Ba3ZrTi2O9 (Pmm2), -1% axial strain in the [001] direction / r²SCAN / me*: 0.82 m0
Sr2MgGe2O7 (P-421m), +1% axial strain in the [001] direction / GGA-PBE / me*: 0.40 m0
YbGeAsCl (R3m) / rev-vdW-DF2 / me*: 0.18 m0
In3GaTe4 (P3m1), under biaxial strain of -1% in the (0001) plane / TASK (remark: doubtful) / me*: 0.16 m0
BeZnSeTe (P3m1) / GLLB-SC / me*: 0.56 m0
MgZn2O3 (Cm), under biaxial strain of +2.4% in the (100) plane / GGA-PBEsol / me*: 0.21 m0
TiSiC2 (P3m1), under biaxial strain of -1.2% in the (0001) plane / RPBE (remark: doubtful) / me*: 0.34 m0
2H-SiC (P63mc), -2.25% uniaxial strain along [11-20], other dimensions held / WC / me*: 0.35 m0 [observed: unstrained SiC (α, wurtzite, P63mc): electron mass 0.6 m_e]
ZnLa4HgSe8 (I-4) / GGA-PBE / me*: 0.38 m0
β-Sn3N4 (P63/m) / r²SCAN / me*: 0.11 m0
PbCP2H5I3 (Amm2) / LAK / me*: 0.33 m0
h-BN, shear strain of +1.8% between the [1-100] and [11-20] directions / rev-vdW-DF2 / me*: 0.53 m0